Formula & Space group & System & Theory & Cell volume per atom [Å^3/atom] \\
\hline
Y2InGaO6 & P-6m2 & +2% uniaxial strain along [11-20] & MACE-MPA-0 (machine-learned potential) & 13.8 \\